Calculated properties

Calculations on the band of the scissor of SiH2 bonded to Cl and Si (one mode per cell) at the reacting site after the step SiH2Cl2(g) → SiH2Cl* + Cl* (at an adatom and the nearest rest atom (bare Si and bare Si)) on clean Si(111)-2×2 with adatoms (cell area 1.5 nm²) with PBEsol (remark: not checked against measurements; the product may have lower forms) yield an absolute IR intensity A per cell (E-field perpendicular to the surface) of 11 km/mol.